Formula, Symmetry, System, Functional, Result
Ag3Po, Pmmn, -, r²SCAN, volumetric mass density 10.23 g/cc; energy relative to the most stable decomposition products 80 meV atom⁻¹; E_coh 2.62 eV/atom; density of states at the Fermi energy 0.31 per eV per atom
Ag47BiS24, Amm2, -, r2SCANh, volumetric mass density 6.65 g/cc
Ge11O16, P1, -, r²SCAN, volumetric mass density 5.52 g/cc; E_coh 4.77 eV/atom
InGa14Sb3As12, I-4, -, r2SCAN+rVV10, volumetric mass density 5.44 g/cc; energy relative to the most stable decomposition products 20 meV atom⁻¹; E_coh 3.38 eV/atom
In2Ti10N9, R-3m, -, r²SCAN, volumetric mass density 5.99 g/cc; energy relative to the most stable decomposition products 18 meV atom⁻¹; E_coh 6.21 eV/atom; density of states at the Fermi energy 0.38 per eV per atom
LiCaCuZrF8, I-4, -, HSE, volumetric mass density 3.98 g/cc; energy relative to the most stable decomposition products 65 meV atom⁻¹
TaMoB, Fmmm, -, r²SCAN, volumetric mass density 12.40 g/cc; energy relative to the most stable decomposition products 177 meV atom⁻¹; E_coh 7.06 eV/atom; density of states at the Fermi energy 0.25 per eV per atom
SrZrN2, R-3m, -, r²SCAN, volumetric mass density 5.89 g/cc; energy relative to the most stable decomposition products -85 meV atom⁻¹; E_coh 5.83 eV/atom
SrSbF7, P-1, -, r²SCAN, volumetric mass density 4.24 g/cc; energy relative to the most stable decomposition products -24 meV atom⁻¹; E_coh 4.29 eV/atom
rock-salt yttrium monotelluride, Fm-3m, ISPIN = 1, r²SCAN, volumetric mass density 6.14 g/cc; E_coh 4.71 eV/atom; density of states at the Fermi energy 0.573 per eV per atom
Ti4Al2C3, P-3m1, -, r²SCAN, volumetric mass density 4.09 g/cc; energy relative to the most stable decomposition products 53 meV atom⁻¹; E_coh 6.19 eV/atom; density of states at the Fermi energy 0.37 per eV per atom
CuZn2AlS4, Pmn2_1, -, r²SCAN, volumetric mass density 3.82 g/cc; energy relative to the most stable decomposition products 5 meV atom⁻¹; E_coh 3.75 eV/atom